DFT results

Crystal; Space group; System; Theory; Remark; E_form [eV/atom]
FeCoSe3; Cmc2_1; -; SevenNet-l3i5 (machine-learned potential); -; -0.30
V8Ir; I4/mmm; -; MS0; doubtful: it includes the strain energy of another functional's geometry; -0.27
Pt2CoPdNi4Si4; Amm2; -; r2SCAN; -; -0.57
BeTiIrAl; F-43m; -; N12; -; -0.68
Zr4MoN5; R-3m; -; SOGGA; doubtful: it includes the strain energy of another functional's geometry; -1.62
Hg4AgAl3; P4/mmm; -; r2SCAN; -; 0.22
UReB4; Cmmm; -; HSE06; doubtful: it includes the strain energy of another functional's geometry; -0.62
BaCuPb2; Cmcm; -; vdW-DF-cx; -; -0.31
MoSeTe; P1; -; r²SCAN+D3(BJ); -; -0.45
Mn2In; Cmcm; -; PBEsol; not the ground state; 0.35
rubidium hexafluoroplatinate(IV); P-3m1; -; rev-vdW-DF2; -; -2.24
CsTlCu2Cl4; I222; -; PBEsol; -; -0.96
Pd2Ge3; P63/mmc; -; PET-OMat-S (machine-learned potential); -; -0.27
Ti2CoAl3; Cmmm; -; SOGGA11; -; -0.38
Sr2TiBiS6; R-3; -; MACE-MPA-0 (machine-learned potential); -; -1.17
Pb2GeO4; I4/mmm; -; LDA; doubtful: it includes the strain energy of another functional's geometry; -1.63
BaBi2Sc2S7; R32; -; SevenNet-l3i5 (machine-learned potential); -; -1.11
La2NiO4; Cmce; -; r2SCAN; -; -3.01
Ca2CdCuO4; Cmmm; -; SevenNet-l3i5 (machine-learned potential); -; -1.74
ReCoSi; P-62m; -; OFR2; doubtful: it includes the strain energy of another functional's geometry; -0.31
LiCdInTe2Se; P1; P1 order with 50% unlike pairs; HSE06; -; -0.76
Na2BaSiSe4; I-42m; -; WC; -; -1.26
Nb3SnO6; P6_322; -; r2SCAN; -; -2.37
CsRb3Mn2Sb4; Amm2; -; r2SCAN; -; -0.43